Calculations on Mo2SSe3 (P3m1) with rev-vdW-DF2 yield a D_calc of 6.511 g/cm³, an average nearest-neighbor distance ⟨d_NN⟩ of 2.513 angstrom, a lattice parameter along the a axis of 3.258 angstrom, a lattice constant c of 12.79 angstrom and an avg. NN distance at the Mo site (6 neighbors) of 2.526 angstrom.
With DFT (PBEsol), we obtain for Zn4Te3S (P-43m) ((001)-plane biaxial strain: -1.6%) a D_calc of 5.567 g/cm³, an average nearest-neighbor distance ⟨d_NN⟩ of 2.459 angstrom, a shortest Te nearest-neighbour distance of 2.598 angstrom, a maximum distance from Te to its first-shell neighbors of 2.602 angstrom and an ε_zz (z normal to the (001) plane) of 1.780 %.
Calculations on IrCo3 (P-6m2) with DFT (PBE) yield a D_calc of 12.64 g/cm³, an average nearest-neighbor distance ⟨d_NN⟩ of 2.503 angstrom, a lattice parameter along the a axis of 2.614 angstrom, a lattice constant c of 8.187 angstrom and an avg. NN distance at the Ir site (12 neighbors) of 2.618 angstrom.
Calculations on WTiS2Se2 (P3m1) with r2SCAN+D3(BJ) yield a D_calc of 6.342 g/cm³, an average nearest-neighbor distance ⟨d_NN⟩ of 2.457 angstrom, a lattice parameter along the a axis of 3.310 angstrom, a lattice constant c of 12.52 angstrom and an avg. NN distance at the Ti site (6 neighbors) of 2.474 angstrom.